Relaxed structures from a DFT study of As on C's site next to O on C's site in C (Fd-3m)

They can include metastable forms, forms that only their symmetry keeps from distorting, and reference structures, such as a clean host or a free molecule. Many lattices were held, and may come from another functional. Learned potentials proposed many of the starting structures, and made any amorphous part.

A supercell with the defect (1 As, 94 C and 1 O atoms, charge +1), relaxed in r2SCAN:
96
Lattice="-7.1196 3.5598 3.5598 -7.1196 -5.3397 1.7799 0 1.7799 8.8994" pbc="T T T"
C -4.006 -2.245 1.34
C -2.191 -0.519 1.333
C -6.687 -4.887 2.242
C -3.113 -1.374 2.234
C -1.364 0.45 2.209
C -4.905 -3.105 2.253
C -4.958 0.238 2.27
C -7.578 -4.005 3.125
C -5.793 -2.239 3.136
C -7.544 -0.434 3.115
C -5.751 1.339 3.099
C -2.281 1.369 3.059
C -4.013 -0.51 3.15
C -6.682 -3.125 4.02
C -10.24 -2.889 4.003
C -4.899 -1.363 4.028
C -8.424 -1.297 4.01
C -6.646 0.438 4
C -3.136 0.459 3.978
C -8.436 2.189 4.013
C -4.876 2.242 3.996
C -7.56 -2.221 4.896
C -11.117 -2.136 4.928
C -5.772 -0.455 4.895
C -9.329 -0.431 4.903
C -2.224 -0.43 4.873
C -7.538 1.321 4.891
C -4.003 1.341 4.883
C -5.783 3.118 4.894
C -8.472 -3.108 5.767
C -10.233 -1.295 5.815
C -6.671 -1.338 5.787
C -3.109 -1.321 5.763
C -8.44 0.442 5.786
C -4.893 0.44 5.77
C -1.335 0.45 5.774
C -6.672 2.224 5.779
C -3.113 2.225 5.779
C -4 -0.458 6.649
C -7.568 -4.005 6.672
C -9.344 -2.218 6.673
C -5.78 -2.224 6.679
C -7.554 -0.451 6.67
C -11.121 -0.43 6.696
C -9.333 1.323 6.678
C -5.78 1.319 6.657
C -2.226 1.327 6.666
C -7.575 3.118 6.668
C -3.11 0.4 7.526
C -4.89 2.185 7.544
C -6.704 -3.088 7.576
C -12.013 -1.337 7.57
C -8.452 -1.33 7.557
C -4.898 -1.334 7.557
C -10.231 0.445 7.571
C -6.676 0.438 7.559
C -8.458 2.226 7.559
C -6.676 3.993 7.568
C -11.121 -2.229 8.45
C -5.797 -0.463 8.448
C -9.322 -0.448 8.434
C -3.999 1.238 8.396
C -7.571 1.322 8.449
C -5.813 3.024 8.422
C -7.59 -2.21 8.463
C -12.897 -0.456 8.465
C -11.116 1.339 8.45
C -0.46 1.328 8.484
C -10.201 -1.329 9.312
C -8.456 0.445 9.338
C -4.911 0.39 9.334
C -12.004 0.462 9.334
C -3.075 2.008 9.284
C -6.692 2.189 9.347
C -8.472 -3.128 9.357
C -6.699 -1.33 9.355
C -10.971 -0.316 10.127
C -7.594 -0.46 10.239
C -5.842 1.24 10.24
C -9.305 1.385 10.216
O -4.046 2.497 10.192
C -7.554 3.128 10.23
C -9.37 -2.235 10.262
C -5.802 -2.179 10.274
C -8.478 -1.335 11.146
C -6.712 0.4 11.135
C -10.165 0.534 11.097
C -8.428 2.242 11.118
C -6.7 4.022 11.158
As -11.792 -1.317 11.346
C -9.31 -0.361 12.02
C -11.121 1.366 12.012
C -9.329 3.101 12.006
C -13.009 -0.306 12.16
C -10.227 2.226 12.907
C -12.042 0.536 12.973

A supercell with the defect (1 As, 94 C and 1 O atoms, charge +1), relaxed in HSE06:
96
Lattice="-7.1196 3.5598 3.5598 -7.1196 -5.3397 1.7799 0 1.7799 8.8994" pbc="T T T"
C -4.006 -2.245 1.341
C -2.191 -0.519 1.334
C -6.687 -4.887 2.241
C -3.112 -1.375 2.235
C -1.363 0.45 2.209
C -4.905 -3.105 2.254
C -4.953 0.239 2.265
C -7.578 -4.005 3.125
C -5.793 -2.238 3.136
C -7.543 -0.433 3.114
C -5.75 1.339 3.097
C -2.281 1.369 3.058
C -4.012 -0.511 3.15
C -6.682 -3.125 4.02
C -10.243 -2.89 4
C -4.899 -1.362 4.027
C -8.424 -1.297 4.01
C -6.645 0.438 3.999
C -3.136 0.458 3.978
C -8.436 2.189 4.013
C -4.876 2.242 3.996
C -7.561 -2.22 4.896
C -11.119 -2.135 4.929
C -5.772 -0.455 4.895
C -9.33 -0.431 4.903
C -2.224 -0.43 4.873
C -7.538 1.321 4.89
C -4.003 1.341 4.883
C -5.783 3.118 4.894
C -8.473 -3.108 5.767
C -10.232 -1.295 5.815
C -6.67 -1.338 5.786
C -3.109 -1.321 5.763
C -8.439 0.442 5.785
C -4.893 0.44 5.77
C -1.335 0.45 5.774
C -6.672 2.224 5.779
C -3.113 2.225 5.779
C -4.001 -0.458 6.649
C -7.568 -4.005 6.671
C -9.345 -2.218 6.673
C -5.78 -2.224 6.679
C -7.554 -0.451 6.67
C -11.121 -0.43 6.696
C -9.333 1.322 6.678
C -5.78 1.319 6.657
C -2.227 1.327 6.667
C -7.575 3.118 6.668
C -3.11 0.399 7.527
C -4.89 2.185 7.544
C -6.704 -3.088 7.575
C -12.013 -1.337 7.57
C -8.452 -1.33 7.557
C -4.898 -1.334 7.557
C -10.231 0.445 7.572
C -6.676 0.438 7.558
C -8.458 2.226 7.56
C -6.676 3.993 7.568
C -5.798 -0.464 8.447
C -9.322 -0.448 8.435
C -4 1.237 8.396
C -7.571 1.322 8.449
C -5.813 3.024 8.422
C -11.121 -2.23 8.45
C -7.591 -2.211 8.464
C -12.897 -0.456 8.465
C -11.116 1.339 8.45
C -0.46 1.329 8.485
C -10.201 -1.33 9.313
C -8.456 0.445 9.338
C -4.911 0.39 9.334
C -12.004 0.462 9.333
C -3.079 2.009 9.289
C -6.691 2.189 9.347
C -8.472 -3.128 9.358
C -6.699 -1.33 9.355
C -10.97 -0.314 10.127
C -7.594 -0.46 10.239
C -5.842 1.239 10.239
C -9.305 1.386 10.215
O -4.049 2.492 10.188
C -7.554 3.128 10.23
C -9.371 -2.236 10.263
C -5.802 -2.179 10.274
C -8.479 -1.335 11.146
C -6.712 0.4 11.136
C -10.165 0.534 11.097
C -8.428 2.242 11.118
C -6.7 4.022 11.158
As -11.788 -1.314 11.35
C -9.31 -0.36 12.019
C -11.121 1.366 12.012
C -9.33 3.101 12.006
C -13.01 -0.304 12.161
C -10.227 2.226 12.907
C -12.042 0.536 12.973

A supercell with the defect (1 As, 94 C and 1 O atoms, charge +1), relaxed in PBEsol:
96
Lattice="-7.1196 3.5598 3.5598 -7.1196 -5.3397 1.7799 0 1.7799 8.8994" pbc="T T T"
C -4.006 -2.245 1.341
C -2.188 -0.522 1.335
C -6.687 -4.887 2.241
C -3.112 -1.376 2.235
C -1.363 0.449 2.21
C -4.905 -3.104 2.254
C -4.954 0.237 2.268
C -7.578 -4.005 3.125
C -5.794 -2.238 3.136
C -7.543 -0.433 3.114
C -5.748 1.339 3.095
C -2.28 1.369 3.06
C -4.012 -0.513 3.153
C -6.683 -3.126 4.02
C -10.233 -2.891 4.01
C -4.899 -1.363 4.029
C -8.424 -1.297 4.01
C -6.644 0.438 3.998
C -3.136 0.458 3.979
C -8.434 2.187 4.013
C -4.877 2.242 3.995
C -7.561 -2.221 4.895
C -3.997 -2.22 4.89
C -11.12 -2.137 4.928
C -5.772 -0.455 4.895
C -9.33 -0.431 4.903
C -2.224 -0.43 4.873
C -7.536 1.32 4.89
C -4.003 1.341 4.883
C -5.783 3.118 4.893
C -8.472 -3.108 5.768
C -10.233 -1.295 5.815
C -6.671 -1.338 5.786
C -3.109 -1.321 5.763
C -8.439 0.442 5.785
C -4.893 0.44 5.77
C -1.335 0.45 5.774
C -6.672 2.224 5.779
C -3.114 2.224 5.779
C -4.001 -0.459 6.649
C -7.568 -4.005 6.671
C -9.345 -2.218 6.673
C -5.781 -2.224 6.678
C -7.554 -0.451 6.669
C -11.121 -0.43 6.696
C -9.332 1.322 6.678
C -5.78 1.318 6.657
C -2.227 1.327 6.667
C -7.575 3.118 6.667
C -3.11 0.399 7.527
C -4.89 2.184 7.544
C -6.707 -3.085 7.574
C -12.014 -1.337 7.57
C -8.453 -1.329 7.556
C -4.899 -1.334 7.556
C -10.231 0.445 7.572
C -6.676 0.438 7.558
C -8.458 2.226 7.559
C -6.676 3.993 7.568
C -5.798 -0.464 8.447
C -9.322 -0.448 8.434
C -4.002 1.238 8.397
C -7.572 1.321 8.448
C -5.816 3.02 8.419
C -11.121 -2.229 8.45
C -7.593 -2.209 8.464
C -12.897 -0.456 8.464
C -0.461 1.329 8.485
C -10.202 -1.33 9.312
C -8.456 0.445 9.338
C -4.912 0.391 9.334
C -12.006 0.463 9.332
C -3.077 2.006 9.288
C -6.692 2.189 9.347
C -8.474 -3.127 9.358
C -6.7 -1.33 9.355
C -10.97 -0.309 10.12
C -7.595 -0.461 10.239
C -5.841 1.24 10.238
C -9.304 1.386 10.215
O -4.025 2.494 10.212
C -7.554 3.128 10.23
C -9.373 -2.235 10.265
C -5.803 -2.178 10.275
C -8.48 -1.336 11.145
C -6.712 0.4 11.136
C -10.166 0.534 11.097
C -8.427 2.243 11.118
C -6.7 4.022 11.157
As -11.794 -1.312 11.345
C -9.31 -0.363 12.018
C -11.121 1.365 12.011
C -9.329 3.101 12.006
C -13.017 -0.298 12.161
C -10.227 2.226 12.907
C -12.042 0.536 12.972

A supercell with the defect (1 As, 94 C and 1 O atoms, charge +1), relaxed in RPBE:
96
Lattice="-7.1196 3.5598 3.5598 -7.1196 -5.3397 1.7799 0 1.7799 8.8994" pbc="T T T"
C -4.006 -2.245 1.341
C -2.188 -0.522 1.334
C -6.687 -4.887 2.241
C -3.112 -1.375 2.235
C -1.363 0.45 2.21
C -4.905 -3.104 2.254
C -4.959 0.237 2.272
C -7.578 -4.005 3.125
C -5.794 -2.238 3.136
C -7.543 -0.433 3.114
C -5.749 1.339 3.096
C -2.28 1.369 3.06
C -4.012 -0.513 3.154
C -6.683 -3.126 4.02
C -10.235 -2.891 4.008
C -4.9 -1.364 4.029
C -8.424 -1.297 4.01
C -6.645 0.438 3.999
C -3.136 0.458 3.979
C -8.434 2.187 4.013
C -4.877 2.242 3.995
C -7.561 -2.221 4.895
C -11.12 -2.137 4.928
C -5.772 -0.455 4.895
C -9.33 -0.431 4.903
C -2.224 -0.43 4.872
C -7.536 1.32 4.89
C -4.003 1.341 4.883
C -5.783 3.117 4.894
C -8.472 -3.109 5.767
C -10.233 -1.295 5.815
C -6.671 -1.338 5.786
C -3.109 -1.321 5.763
C -8.439 0.442 5.785
C -4.893 0.44 5.77
C -1.335 0.45 5.774
C -6.672 2.224 5.779
C -3.114 2.224 5.779
C -4.001 -0.459 6.648
C -7.568 -4.005 6.671
C -9.345 -2.218 6.673
C -5.781 -2.224 6.678
C -7.554 -0.451 6.669
C -11.121 -0.43 6.696
C -9.332 1.322 6.678
C -5.78 1.319 6.657
C -2.227 1.327 6.666
C -7.575 3.118 6.667
C -3.11 0.399 7.527
C -4.89 2.185 7.544
C -6.707 -3.086 7.574
C -12.014 -1.337 7.57
C -8.453 -1.329 7.556
C -4.899 -1.334 7.556
C -10.231 0.445 7.571
C -6.676 0.438 7.558
C -8.458 2.226 7.559
C -6.676 3.993 7.568
C -5.798 -0.464 8.447
C -9.322 -0.448 8.434
C -4.001 1.239 8.396
C -11.116 1.34 8.45
C -7.572 1.321 8.448
C -5.815 3.022 8.42
C -11.121 -2.23 8.45
C -7.593 -2.209 8.464
C -12.897 -0.456 8.465
C -0.461 1.329 8.485
C -10.202 -1.33 9.311
C -8.456 0.445 9.338
C -4.911 0.391 9.334
C -12.006 0.463 9.332
C -3.073 2.006 9.284
C -6.692 2.189 9.347
C -8.473 -3.127 9.357
C -6.7 -1.33 9.355
C -10.97 -0.31 10.12
C -7.595 -0.461 10.239
C -5.841 1.241 10.238
C -9.304 1.386 10.215
O -4.025 2.497 10.212
C -7.554 3.128 10.23
C -9.372 -2.236 10.263
C -5.803 -2.178 10.275
C -8.48 -1.336 11.145
C -6.712 0.4 11.136
C -10.166 0.534 11.097
C -8.427 2.242 11.118
C -6.701 4.022 11.157
As -11.792 -1.312 11.347
C -9.311 -0.363 12.018
C -11.121 1.365 12.011
C -9.329 3.101 12.006
C -13.017 -0.299 12.16
C -10.227 2.226 12.907
C -12.042 0.536 12.972
